Ga1 P1, H_i defect, charge +1
functional: PBEsol (partly with r²SCAN force constants) + T-matrix
remark: not checked against measurements; the defect's scattering is probably a little low; a charged defect's resonance can depend on the cell's size; rough, as an atom is too loosely held to be harmonic
lowest resonant phonon-scattering frequency (sharp or broad, from the scattering phase shifts): 1.6 THz

monoclinic HfO2, W_Hf–Ca_Hf, charge +1, spin 1/2, about C1 symmetry, nucleus: Ca with 7 O at 2.22 to 2.43 Å, part of the defect, 2.27 Å from the atom with the most spin
functional: PBEsol on HSE06 geometries
remark: this charge is never the stable one
quadrupole coupling eQVzz/h of ⁴³Ca: -1.60 MHz
net spin on the atom (in its Voronoi cell): 0.000 electrons

clean W(110), N atom (bonded to N, and to 3 W of the surface) of intact adsorbed N2O, coverage 0.88 per nm²
functional: PBEsol ΔSCF on r²SCAN+rVV10 geometries
remark: not checked against measurements; at best metastable, as a reacted form is lower
core-level N 1s binding-energy shift (relative to N bonded to N in gaseous N2O, after adding the adsorbate-free surface's work function): -5.43 eV

As1 In1 in F-43m, cubic, in tension along [211], other stresses relaxed
functional: HSE06 on r²SCAN geometries
remark: the same calculation in r2SCAN missed its lab check
ideal tensile strength (estimated at r2SCAN's peak strain): 10.7 GPa

hydroxylated α-cristobalite SiO2(101) with 4.9 single silanols per nm², reaction O-SiH3* + H2O2 → O-SiH2(OH)* + H2O (oxidant's insertion; following O-H* + SiH3(NiPr2) → O-SiH3* + HNiPr2; the grafted Si is bonded to one O of the surface), 1.63 nm² cell
functional: transition-state theory on rev-vdW-DF2//r²SCAN+rVV10
remark: not checked against measurements
log10 of the rate constant of crossing the barrier in s⁻¹ (from the adsorbed state, 300 °C): 7.3
log10 of the rate constant of crossing the barrier in s⁻¹ (from the adsorbed state, 400 °C): 7.9

Al1 N1, Ti_Al–Be_Al, charge -1, spin 1/2, about Cs symmetry, nucleus: Be with 4 N at 1.81 to 1.88 Å, part of the defect, 2.86 Å from the atom with the most spin
functional: DD-PBE0 on HSE06 geometries
isotropic ⁹Be hyperfine coupling a: 0.28 MHz
axial ⁹Be hyperfine coupling b (A∥ = a + 2b): -0.43 MHz
quadrupole coupling eQVzz/h of ⁹Be: -0.27 MHz
net spin on the atom (in its Voronoi cell): 0.002 electrons

Si(100)-(2×1) passivated with one Br per dimer atom, in which 1.7 Br/nm² have been swapped for F, 1.18 nm² cell
functional: r²SCAN+rVV10
remark: from a provisional projection
mean F-Si ICOHP (added F bonded to 1 Si): -8.15 eV
mean F-Si bond order ICOBI (added F bonded to 1 Si): 0.67

reaction CH2CHCH2* → CH2CHCH* + H* on Si-terminated MnP-type RhSi(011) (axes b < a < c) precovered with 10.1 Si per nm², 1.58 nm² cell
functional: harmonic transition-state theory on r²SCAN+rVV10//rev-vdW-DF2
remark: the same calculation in rev-vdW-DF2 missed its lab check on clean surfaces' barriers; the surface itself rearranges; an adsorbed state may be short-lived; the search may have missed a lower arrangement of the layer
log10 of the forward rate constant in s⁻¹ (200 °C): -4.3
log10 of the forward rate constant in s⁻¹ (300 °C): -1.2
log10 of the forward rate constant in s⁻¹ (400 °C): 1.0

amorphous indium gallium oxide with an atomic In:Ga ratio of 1:5, O atom (bonded to 3 Ga; 3.97 Å from the defect) at an O vacancy with two H 4.2 and 7.2 Å away (charge +2; as one H on metal and a hydroxyl; the missing O was bonded to 3 Ga; the metals nearest to the vacant site are Ga at 1.9 Å, Ga at 2.2 Å, Ga at 2.3 Å, Ga at 3.0 Å and Ga at 3.0 Å)
functional: HSE06 on r²SCAN geometries
remark: such values missed their lab check; a learned potential made the glass
quadrupole coupling C_Q of ¹⁷O: 3.34 MHz

N dangling bond (backed by two Si) with added H near the interface of Si3N4 on the polar faces of GaN, 1.8 Å into the amorphous Si3N4 from interface 2, the N face, (000-1), of GaN against Si3N4
functional: HSE
remark: one site in one model; a lower structure may be missing; not checked against measurements
binding energy (positive if bound) relative to a free H atom (Fermi level at mid-gap of GaN): 4.57 eV
binding energy (positive if bound) relative to a free H atom (Fermi level at the CBM of GaN): 2.96 eV

one adsorbed Ge atom on the bare (100) surface of ZrN
functional: r²SCAN+rVV10
remark: the program warned about an electronic state
distance to the nearest Zr atom (at the easiest hop's saddle): 2.69 Å
height above the clean surface's outermost atom (at the easiest hop's saddle): 2.06 Å
Bader charge (at the easiest hop's saddle): -0.48 e
magnitude of its Hirshfeld spin moment (at the easiest hop's saddle): 0.00 μB

Rh adatom bearing a cyclic C(CH2)CHCHCHCH ligand on Rh(100)
functional: optB88-vdW//rev-vdW-DF2
remark: the same calculation in rev-vdW-DF2 missed its lab check; an adsorbate's ring lies on the surface, and has nearly left its metal
formation energy (against Rh(s), CH4(g) and H2(g)): 4.71 eV

hydroxylated anatase TiO2(001) at a terminal OH coverage of 4.7 nm⁻², C atom (in C11H19O2Ti; bonded to 3 H and O) of the adsorbed product of the step O-Ti(C5Me5)(OMe)2* + H2O → O-Ti(C5Me5)(OH)(OMe)* + MeOH (earlier: Ti(C5Me5)(OMe)3 binds at O-H and loses OMe as MeOH), coverage 0.78 per nm²
functional: HSE06 ΔSCF on r²SCAN+rVV10 geometries
remark: its lab check passed, but had no case like this; the real surface's full reconstruction is left out; the product may have lower forms
core-level C 1s binding energy (from the vacuum level of the adsorbate-free surface, calibrated to one measured line): 291.82 eV

B_Si–H complex near the SiO2/Si(001) interface (model 2), 0.6 Å into the amorphous SiO2 from interface 1
functional: HSE
remark: one site in one model; not checked against measurements
binding energy (positive if bound) relative to a free H atom (charge +1 before and after): 1.32 eV
binding energy (positive if bound) relative to a free H atom (charge 0 before and after): 3.07 eV
binding energy (positive if bound) relative to a free H atom (Fermi level at the VBM of Si): 2.80 eV
binding energy (positive if bound) relative to a free H atom (Fermi level at mid-gap of Si): 3.07 eV
binding energy (positive if bound) relative to a free H atom (Fermi level at the CBM of Si): 2.88 eV

O vacancy near the nitrided SiO2/4H-SiC interface (polar faces), 0.6 Å into the amorphous SiO2 from interface 2, the C face, (000-1), of 4H-SiC against nitrided SiO2, total charge 0, reaction: Si-C + H2O → Si-OH + H-C
functional: RPBE + transition-state theory with a kT/h prefactor
remark: one path at one site in one model; an end point may not be fully relaxed; may include a change elsewhere in the stack; not checked against measurements
log10 of the zero-point-corrected reverse rate per second (at 125 °C): -10.4
log10 of the zero-point-corrected reverse rate per second (at 400 °C): -0.7

isolated slab with 6 metal-atom layers built from bulk P42/nmc Hf0.5Zr0.5O2 in the (101) orientation, indexed on a 3.6 × 3.6 × 5.2 Å cell, Hf and Zr in alternate planes, with 2 H2O taken up on each face, doped with 2 N for O and 1 O vacancy per 45 Å² cell, dopants in the second cation layer at the face with the higher vacuum level before doping
functional: r²SCAN on r²SCAN+rVV10 geometries
remark: the same calculation in r2SCAN+rVV10 missed its lab check; includes a lasting rearrangement of the host
segregation energy from the film's middle (negative if favorable): -0.098 eV per N

ordered In0.25Al0.75P in P-43m, cubic, Ba_Al defect, an ordered alloy
functional: HSE
remark: the host's gap may be too narrow; not checked against measurements
transition level above valence band (+2/0): 0.33 eV
transition level below conduction band (+2/0): 2.07 eV
transition level above valence band (0/-1): 0.92 eV
transition level below conduction band (0/-1): 1.48 eV

Ga1 N1, Sc_Ga–S_N, charge +1
functional: r²SCAN
remark: such values missed their lab check, which had only other elements
initial-state Ga 2p binding-energy shift from the perfect crystal (mean over 3 atoms 2.9 Å from the defect's centre): 0.78 eV
initial-state Ga 2p binding-energy shift from the perfect crystal (mean over 3 atoms 3.8 Å from the defect's centre): 0.47 eV
initial-state Ga 2p binding-energy shift from the perfect crystal (one atom 5.7 Å from the defect's centre): 0.54 eV

amorphous InGaZnO_x (In/Ga/Zn molar ratio 3/1/2), O atom (neighbours Ga at 1.86 Å (which has 4 O), In at 2.08 Å (6 O), In at 2.20 Å (6 O); 2.85 Å from the defect) at an O vacancy holding one H (charge -1; as H on metal; the missing O was bonded to 1 In, 1 Ga and 2 Zn; nearest metals Ga at 2.0 Å, Zn at 2.1 Å, Zn at 2.1 Å, In at 2.5 Å and Ga at 3.3 Å)
functional: LAK ΔSCF on r²SCAN geometries
remark: not checked against measurements; a learned potential made the glass; it may ionize in a larger cell; metals trap two of the electrons, and in HSE06 such forms are almost never as stable as charge +1; without the cell's charged background, about 0.2 eV higher per unit of positive charge
core-level O 1s binding-energy shift (relative to its element's mean in the defect-free film): -0.25 eV

missing O atom with N added, near the boundary of amorphous Al2O3 on amorphous InGaZnO4, 6.6 Å into the amorphous InGaZnO4 from interface 2
functional: HSE
remark: one site in one model; a metastable level; includes a wider rearrangement of the stack; this method missed its lab check
transition level above valence band of amorphous InGaZnO4 (0/-1): 1.01 eV

hydroxylated hexagonal La2O3(0001) with a surface OH concentration of 10.0 × 10¹⁴ cm⁻², intact adsorbed acetylacetone (enol), coverage 0.83 per nm²
functional: r²SCAN on r²SCAN+rVV10 geometries
remark: one of several forms of this termination; the surface is metastable, as it has a lower form; at best metastable, as a reacted form is lower; a bond of the surface opens
shift of the vacuum level by the adsorbate (relative to the adsorbate-free surface): 0.35 eV

Au in Fm-3m, P on Au's site at the 1/2⟨110⟩ 60° dislocation, Burgers vector 1/2⟨110⟩, line along ⟨110⟩, glide plane (111), one defect per 8.7 Å of line
functional: RPBE on PBEsol geometries
remark: the same calculation in r2SCAN missed its lab check in other metals
binding energy to the dislocation (positive if they attract): 0.20 eV

crystalline InAs (F-43m) containing 6.25 Ca_In impurities per hundred In sites (1.1×10²¹ cm⁻³), periodic array of neutral dopants, at the undoped r2SCAN+rVV10 lattice, no spin-orbit coupling
functional: LAK on r²SCAN geometries
remark: the same calculation in HSE06 missed its lab check
calculated change in the band gap (undoped host with as many holes in jellium): 0.009 eV
rise of the absorption edge (undoped host with as many holes in jellium): 0.541 eV
optical effective mass (undoped host with as many holes in jellium): 0.521 m_e
unscreened plasma energy (undoped host with as many holes in jellium): 1.72 eV

the aqueous oxidation of the Si-Si bond of SiH3-SiH3 (a cluster model of silicon) by HO2⁻, no further explicit waters, etchant at 1 mol/L, multistep oxidation
functional: ωB97M-V/C-PCM//B3LYP-D4
remark: this method missed its lab check; with so few waters the barrier may be far off
Gibbs energy barrier at 25 °C (largest rise from the reactants or any minimum reached first): 38.3 kJ/mol
log10 of the Eyring rate per bond in s⁻¹ (25 °C, 1 mol/L of etchant): 6.1